Computed values

| Formula | Space group | System | Theory | Remark | E_surf [J/m2] |
|---|---|---|---|---|---|
| As1 Ge1 Ni1 Zr1 | P4/nmm, No. 129 | (100) surface, 3.7 Å thick film | DFT-r2SCAN | - | 1.4 |
| In1 S4 Sc8 | I4/m, No. 87 | (101) surface, 6.9 Å thick film | DFT-HSE06 | doubtful: it includes the strain energy of another functional's geometry | 1.3 |
| Nb1 Ta4 W1 | P4/mmm, No. 123 | (101) surface, 9.3 Å thick film | DFT-PBEsol | - | 3.1 |
| ZrRuNiIn | F-43m | (110) surface, 9.0 Å film | HSE12s | doubtful: it includes the strain energy of another functional's geometry | 1.6 |
| Ge1 Ni1 Ta1 | Pnma, No. 62 | (001) surface, 3.6 Å thick film | DFT-PBEsol | - | 2.4 |
| Ba2 Cd1 P2 | Cmc2_1, No. 36 | (100) surface, 6.7 Å thick film | DFT-PBEsol | - | 0.9 |
| Cd1 Rb2 S4 Zn2 | C2/m, No. 12 | (010) surface, 3.9 Å thick film | DFT-HSE06 | - | 0.3 |
| CaAuZn3 | Cmcm | (110) surface, 5.1 Å film | DFT-PBEsol | - | 0.8 |